DFT results

- Zn₃PSb in Pmm2, biaxially strained by +1.2% in the (001) plane: DFT-LDA (remark: doubtful) strain energy 1.730 meV/atom
- PbSnSeTe in P4/mmm, uniaxial strain ∥ [001]: -1.5%: DFT-LDA strain energy 3.098 meV/atom, tension-positive uniaxial stress -2.359 GPa
- w-aluminium nitride, biaxially strained by +1.6% in the (11-20) plane: PET-OMat-S (machine-learned potential) strain energy 6.632 meV/atom, average of the two in-plane principal stresses (tension taken as positive) 6.272 GPa
- Cu₄Ag in C2/m, (100) in-plane biaxial strain of +2%, no out-of-plane cell relaxation: DFT (r2SCAN) (remark: doubtful) strain energy 8.842 meV/atom
- Mg₂SiGeO₆ in R3, biaxially strained by +1% in the (0001) plane: MACE-MPA-0+D3(BJ) (machine-learned potential) strain energy 2.782 meV/atom, average of the two in-plane principal stresses (tension taken as positive) 4.713 GPa
- antiperovskite InCo₃N, uniaxial strain ∥ [111]: +1%: SevenNet-l3i5 (machine-learned potential) strain energy 0.330 meV/atom, tension-positive uniaxial stress 0.931 GPa
- ZnHgS₂ in Cm, (010) in-plane biaxial strain of +1.5%, no out-of-plane cell relaxation: PBEsol+D3(BJ) strain energy 4.946 meV/atom, average of the two in-plane principal stresses (tension taken as positive) 2.318 GPa
- SnHfSi₂O₈ in Pm, biaxially strained by +1% in the (001) plane: CHGNet 0.3.0+D3(BJ) (machine-learned potential) strain energy 1.547 meV/atom, average of the two in-plane principal stresses (tension taken as positive) 2.578 GPa
- GeSnO4 in P21/c, +0.8% biaxial strain in the (001) plane: rigid-ion Morse (force field) strain energy 1.933 meV/atom, average of the two in-plane principal stresses (tension taken as positive) 3.594 GPa
- defect chalcopyrite zinc selenogallate in I-4, biaxially strained by +2% in the (001) plane: PET-OMat-S (machine-learned potential) strain energy 3.302 meV/atom, average of the two in-plane principal stresses (tension taken as positive) 1.030 GPa
- VGaC₂ in P3m1, uniaxial strain ∥ [0001]: -1.5%: MACE-MPA-0+D3(BJ) (machine-learned potential) strain energy 1.487 meV/atom, tension-positive uniaxial stress -2.712 GPa
- ZnMgO₂ in P3m1, (0001) in-plane biaxial strain of +3%, no out-of-plane cell relaxation: PET-MAD-S 1.6 (machine-learned potential) strain energy 20.65 meV/atom, average of the two in-plane principal stresses (tension taken as positive) 8.713 GPa
- Pt₃FeCo₄ in I4/mmm, biaxially strained by +1% in the (001) plane: r²SCAN+rVV10 (remark: doubtful: it includes the strain energy of another functional's geometry) strain energy 0.283 meV/atom
- wurtzite GaAs in P63mc, +0.75% uniaxial strain along [0001]: DFT (r2SCAN) strain energy 0.601 meV/atom, tension-positive uniaxial stress 1.147 GPa
- TiHfLaKO₆ in Pmm2, biaxially strained by +1.2% in the (100) plane: MACE-MPA-0 (machine-learned potential) strain energy 2.851 meV/atom, average of the two in-plane principal stresses (tension taken as positive) 2.733 GPa
- γ-cuprous bromide, biaxially strained by +2% in the (001) plane: DFT (r2SCAN) strain energy 1.631 meV/atom, average of the two in-plane principal stresses (tension taken as positive) 0.585 GPa
- GeSi₅N₈ in Pm, biaxially strained by -2.4% in the (010) plane: SevenNet-0+D3(BJ) (machine-learned potential) strain energy 19.82 meV/atom, average of the two in-plane principal stresses (tension taken as positive) -12.50 GPa
- GaInSc₂O₆ in Cm, uniaxial strain ∥ [010]: +1.5%: MACE-MPA-0 (machine-learned potential) strain energy 1.461 meV/atom, tension-positive uniaxial stress 2.541 GPa
- hexagonal lanthanum(III) bromide, biaxially strained by -2.4% in the (0001) plane: CHGNet 0.3.0 (machine-learned potential) strain energy 1.972 meV/atom, average of the two in-plane principal stresses (tension taken as positive) -0.435 GPa
- AlGaIn₂As₄ in Cm, applied [100]–[010] shear of +4.5%: MACE-MPA-0+D3(BJ) (machine-learned potential) strain energy 2.775 meV/atom, shearing stress (τ) 0.786 GPa
- SnSSe in P2/m, +1% uniaxial strain along [001]: PBE+D3(BJ) strain energy 0.740 meV/atom, tension-positive uniaxial stress 0.982 GPa
- SnGeTe₂ in R3m, (0001) in-plane biaxial strain of +2%, no out-of-plane cell relaxation: PET-MAD-S 1.6 (machine-learned potential) strain energy 5.899 meV/atom, average of the two in-plane principal stresses (tension taken as positive) 1.493 GPa
- PbHgMn₄ in P-6m2, biaxially strained by +2.4% in the (10-10) plane: SevenNet-0 (machine-learned potential) strain energy 5.917 meV/atom, average of the two in-plane principal stresses (tension taken as positive) 2.194 GPa
- tribarium tungstate in R-3, biaxially strained by +0.8% in the (0001) plane: DFT (PBEsol) strain energy 0.651 meV/atom, average of the two in-plane principal stresses (tension taken as positive) 0.872 GPa
- K2NaAlF6 in Fm-3m, -0.75% biaxial strain in the (111) plane: DFT (PBEsol) strain energy 0.453 meV/atom, average of the two in-plane principal stresses (tension taken as positive) -0.711 GPa
- NbAgS₃ in R3c, +3.6% strain along [1-100], no Poisson relaxation: DFT (PBEsol) strain energy 9.235 meV/atom, tension-positive uniaxial stress 3.959 GPa
- ZnLiC₁₂ in P6/mmm, biaxially strained by +0.8% in the (11-20) plane: MACE-MPA-0 (machine-learned potential) (remark: doubtful: it relaxed to a cell whose proportions differ from the given one's by over 8%) strain energy 1.613 meV/atom, average of the two in-plane principal stresses (tension taken as positive) 2.669 GPa
- FeSi-type OsSi in P213, +1% biaxial strain in the (111) plane: DFT (PBEsol) strain energy 3.897 meV/atom, average of the two in-plane principal stresses (tension taken as positive) 4.834 GPa
- NbHfSeSTe₂, sheet, uniaxial strain of +2.4% in the sheet plane, transverse to the shortest primitive vector: DFT (PBEsol) strain energy 3.732 meV/atom, σ_2D (uniaxial, tensile positive) 1.277 N/m
- Sr2HfTiO6 in P4/mmm, -2% uniaxial strain along [100]: SevenNet-0 (machine-learned potential) strain energy 4.052 meV/atom, tension-positive uniaxial stress -4.905 GPa
- Sc₂YN₃ in P4/mmm, biaxially strained by -1.5% in the (100) plane: PET-MAD-S 1.6 (machine-learned potential) strain energy 7.326 meV/atom, average of the two in-plane principal stresses (tension taken as positive) -6.384 GPa
- ZrTi3NbN5 in I4mm, +2.4% biaxial strain in the (001) plane: CHGNet 0.3.0 (machine-learned potential) strain energy 11.16 meV/atom, average of the two in-plane principal stresses (tension taken as positive) 6.967 GPa